First-principles data

r2SCAN run on amorphous Co-Ta-Si (19 at.% Ta and 14 at.% Si, balance Co) (remark: a learned potential made the glass) finished: density = 10.65 g cm⁻³, mean coordination number ⟨r⟩ = 12.4, mean nearest-neighbour bond distance = 2.585 angstrom, formation energy per atom = -0.0967 eV per atom
r2SCAN run on amorphous Co-B-Fe (21 at.% B and 17 at.% Fe, balance Co) (remark: a learned potential made the glass) finished: density = 8.102 g cm⁻³, mean coordination number ⟨r⟩ = 12.2, mean nearest-neighbour bond distance = 2.411 angstrom, formation energy per atom = 0.00929 eV per atom
r²SCAN+rVV10 run on amorphous Hf84La16 oxynitride with 19% N (remark: a learned potential made the glass) finished: density = 9.036 g cm⁻³, Young's modulus = 141 GPa, mean cation coordination number = 6.22, mean nearest-neighbour bond distance = 2.191 angstrom, formation energy per atom = -3.32 eV per atom
r²SCAN+rVV10 run on amorphous Te-S-Se-Si (27 at.% S, 23 at.% Se and 22 at.% Si, balance Te) (remark: a learned potential made the glass) finished: density = 3.604 g cm⁻³, Young's modulus = 14.2 GPa, mean coordination number ⟨r⟩ = 2.47, mean nearest-neighbour bond distance = 2.346 angstrom, formation energy per atom = -0.319 eV per atom
r²SCAN+rVV10 run on amorphous Hf73Al22Ti5 oxide (remark: a learned potential made the glass) finished: density = 8.209 g cm⁻³, Young's modulus = 156 GPa, mean cation coordination number = 6.00, mean nearest-neighbour bond distance = 2.048 angstrom, formation energy per atom = -3.61 eV per atom
r²SCAN+rVV10 run on amorphous tantalum titanium silicon oxide (Ti/(Ta+Ti+Si) = 0.17, Si/(Ta+Ti+Si) = 0.1) (remark: a learned potential made the glass) finished: density = 6.644 g cm⁻³, Young's modulus = 99.8 GPa, mean cation coordination number = 5.49, mean nearest-neighbour bond distance = 1.928 angstrom, formation energy per atom = -3.06 eV per atom
r²SCAN+rVV10 run on amorphous Si92La8 oxynitride with 65% N (remark: a learned potential made the glass) finished: density = 3.274 g cm⁻³, Young's modulus = 177 GPa, mean cation coordination number = 4.24, mean nearest-neighbour bond distance = 1.827 angstrom, formation energy per atom = -1.72 eV per atom
r²SCAN+rVV10 run on amorphous silicon lanthanum oxide (La/(Si+La) = 0.25) (remark: a learned potential made the glass) finished: density = 3.470 g cm⁻³, Young's modulus = 66.9 GPa, mean cation coordination number = 4.67, mean nearest-neighbour bond distance = 1.943 angstrom, formation energy per atom = -3.18 eV per atom
r²SCAN+rVV10 run on amorphous IGZO (Zn:In:Ga = 43:33:24) (remark: a learned potential made the glass) finished: density = 6.012 g cm⁻³, Young's modulus = 100 GPa, mean cation coordination number = 4.74, mean nearest-neighbour bond distance = 2.039 angstrom, formation energy per atom = -1.74 eV per atom
r²SCAN+rVV10 run on amorphous hafnium lutetium oxide (Lu/(Hf+Lu) = 0.5) (remark: a learned potential made the glass) finished: density = 9.195 g cm⁻³, Young's modulus = 132 GPa, mean cation coordination number = 6.16, mean nearest-neighbour bond distance = 2.169 angstrom, formation energy per atom = -3.74 eV per atom
r²SCAN+rVV10 run on amorphous hafnium yttrium aluminum titanium oxide (Y/(Hf+Y+Al+Ti) = 0.24, Al/(Hf+Y+Al+Ti) = 0.11, Ti/(Hf+Y+Al+Ti) = 0.11) (remark: a learned potential made the glass) finished: density = 7.304 g cm⁻³, Young's modulus = 142 GPa, mean cation coordination number = 6.17, mean nearest-neighbour bond distance = 2.122 angstrom, formation energy per atom = -3.68 eV per atom
r²SCAN+rVV10 run on amorphous Sb7Ag5Se88 (remark: a learned potential made the glass) finished: density = 4.687 g cm⁻³, Young's modulus = 16.4 GPa, mean nearest-neighbour bond distance = 2.479 angstrom, formation energy per atom = 0.0482 eV per atom
r²SCAN+rVV10 run on amorphous zirconium bismuth titanium hafnium oxide (Bi/(Zr+Bi+Ti+Hf) = 0.19, Ti/(Zr+Bi+Ti+Hf) = 0.16, Hf/(Zr+Bi+Ti+Hf) = 0.07) (remark: a learned potential made the glass) finished: density = 6.229 g cm⁻³, Young's modulus = 114 GPa, mean cation coordination number = 6.21, mean nearest-neighbour bond distance = 2.141 angstrom, formation energy per atom = -3.22 eV per atom
r²SCAN+rVV10 run on amorphous yttrium zirconium lanthanum oxide (Zr/(Y+Zr+La) = 0.35, La/(Y+Zr+La) = 0.29) (remark: a learned potential made the glass) finished: density = 5.609 g cm⁻³, Young's modulus = 104 GPa, mean cation coordination number = 6.44, mean nearest-neighbour bond distance = 2.299 angstrom, formation energy per atom = -3.75 eV per atom
r2SCAN run on amorphous Fe-B-Hf (26 at.% B and 12 at.% Hf, balance Fe) (remark: a learned potential made the glass) finished: density = 8.683 g cm⁻³, mean coordination number ⟨r⟩ = 11.7, mean nearest-neighbour bond distance = 2.503 angstrom, formation energy per atom = -0.0578 eV per atom
r²SCAN+rVV10 run on amorphous Si24As15Sb10Se51 (remark: a learned potential made the glass) finished: density = 3.893 g cm⁻³, Young's modulus = 17.8 GPa, mean coordination number ⟨r⟩ = 2.74, mean nearest-neighbour bond distance = 2.398 angstrom, formation energy per atom = -0.246 eV per atom
r²SCAN+rVV10 run on amorphous Se-As-Ga (31 at.% As and 18 at.% Ga, balance Se) (remark: a learned potential made the glass) finished: density = 4.642 g cm⁻³, Young's modulus = 25.0 GPa, mean coordination number ⟨r⟩ = 2.85, mean nearest-neighbour bond distance = 2.439 angstrom, formation energy per atom = -0.263 eV per atom
r2SCAN run on amorphous TiY (remark: a learned potential made the glass) finished: density = 4.506 g cm⁻³, mean coordination number ⟨r⟩ = 11.9, mean nearest-neighbour bond distance = 3.254 angstrom, formation energy per atom = 0.221 eV per atom
r²SCAN+rVV10 run on amorphous B67Mg33 oxynitride with 42% N (remark: a learned potential made the glass) finished: density = 2.362 g cm⁻³, Young's modulus = 88.0 GPa, mean cation coordination number = 3.59, mean nearest-neighbour bond distance = 1.700 angstrom, formation energy per atom = -1.94 eV per atom
r²SCAN+rVV10 run on amorphous yttrium niobium oxide (Y0.94Nb0.06O1.56) (remark: a learned potential made the glass) finished: density = 5.096 g cm⁻³, Young's modulus = 120 GPa, mean cation coordination number = 6.14, mean nearest-neighbour bond distance = 2.269 angstrom, formation energy per atom = -3.76 eV per atom
a learned potential run on amorphous Se-Ge-Si-Te (29 at.% Ge, 10 at.% Si and 9.2 at.% Te, balance Se) finished: density = 4.190 g cm⁻³, atomic number density ρ0 = 32.98 atoms/nm³, average coordination = 2.774
a learned potential run on amorphous aluminum lanthanum silicon scandium oxide (La/(Al+La+Si+Sc) = 0.23, Si/(Al+La+Si+Sc) = 0.16, Sc/(Al+La+Si+Sc) = 0.11) finished: density = 3.867 g cm⁻³, atomic number density ρ0 = 74.95 atoms/nm³, mean cation coordination number = 5.062
r²SCAN+rVV10 run on amorphous hafnium aluminum titanium oxide (Al/(Hf+Al+Ti) = 0.37, Ti/(Hf+Al+Ti) = 0.2) (remark: a learned potential made the glass) finished: density = 6.358 g cm⁻³, Young's modulus = 145 GPa, mean cation coordination number = 5.56, mean nearest-neighbour bond distance = 1.978 angstrom, formation energy per atom = -3.45 eV per atom
r²SCAN+rVV10 run on amorphous Te-Sn-Ga (15 at.% Sn and 11 at.% Ga, balance Te) (remark: a learned potential made the glass) finished: density = 5.729 g cm⁻³, Young's modulus = 21.8 GPa, mean coordination number ⟨r⟩ = 2.82, mean nearest-neighbour bond distance = 2.844 angstrom, formation energy per atom = -0.0892 eV per atom
r²SCAN+rVV10 run on amorphous HfSrAlON (29.3 at.% Hf, 7.4 at.% Sr, 2.3 at.% Al, 43.9 at.% O and 17.1 at.% N) (remark: a learned potential made the glass) finished: density = 8.249 g cm⁻³, Young's modulus = 125 GPa, mean cation coordination number = 5.91, mean nearest-neighbour bond distance = 2.211 angstrom, formation energy per atom = -3.03 eV per atom
r²SCAN+rVV10 run on amorphous SiCaON (28.2 at.% Si, 15.8 at.% Ca, 23.5 at.% O and 32.5 at.% N) (remark: a learned potential made the glass) finished: density = 2.909 g cm⁻³, Young's modulus = 124 GPa, mean cation coordination number = 4.77, mean nearest-neighbour bond distance = 2.060 angstrom, formation energy per atom = -2.03 eV per atom
r²SCAN+rVV10 run on amorphous zinc tin gallium indium oxide (Sn/(Zn+Sn+Ga+In) = 0.25, Ga/(Zn+Sn+Ga+In) = 0.15, In/(Zn+Sn+Ga+In) = 0.07) (remark: a learned potential made the glass) finished: density = 5.981 g cm⁻³, Young's modulus = 104 GPa, mean cation coordination number = 4.83, mean nearest-neighbour bond distance = 2.017 angstrom, formation energy per atom = -1.71 eV per atom
r²SCAN+rVV10 run on amorphous Sb60Te40 (remark: a learned potential made the glass) finished: density = 6.004 g cm⁻³, Young's modulus = 24.0 GPa, mean coordination number ⟨r⟩ = 2.79, formation energy per atom = 0.0497 eV per atom
r²SCAN+rVV10 run on amorphous aluminum lanthanum zirconium oxide (La/(Al+La+Zr) = 0.36, Zr/(Al+La+Zr) = 0.12) (remark: a learned potential made the glass) finished: density = 4.776 g cm⁻³, Young's modulus = 100 GPa, mean cation coordination number = 5.53, mean nearest-neighbour bond distance = 2.174 angstrom, formation energy per atom = -3.49 eV per atom
r²SCAN+rVV10 run on amorphous SiAlZrBON (24.1 at.% Si, 5.9 at.% Al, 5.1 at.% Zr, 4.4 at.% B, 33.2 at.% O and 27.2 at.% N) (remark: a learned potential made the glass) finished: density = 3.146 g cm⁻³, Young's modulus = 138 GPa, mean cation coordination number = 4.16, mean nearest-neighbour bond distance = 1.776 angstrom, formation energy per atom = -2.11 eV per atom
r²SCAN+rVV10 run on amorphous hafnium aluminum silicon yttrium oxide (Al/(Hf+Al+Si+Y) = 0.3, Si/(Hf+Al+Si+Y) = 0.21, Y/(Hf+Al+Si+Y) = 0.18) (remark: a learned potential made the glass) finished: density = 5.452 g cm⁻³, Young's modulus = 110 GPa, mean cation coordination number = 5.25, mean nearest-neighbour bond distance = 1.993 angstrom, formation energy per atom = -3.44 eV per atom
r²SCAN+rVV10 run on hafnium zirconium lanthanum oxynitride glass (Hf₀.₃₉Zr₀.₃₆La₀.₂₅O₁.₇₁₁N₀.₁₀₉) (remark: a learned potential made the glass) finished: density = 7.138 g cm⁻³, Young's modulus = 116 GPa, mean cation coordination number = 6.44, mean nearest-neighbour bond distance = 2.230 angstrom, formation energy per atom = -3.59 eV per atom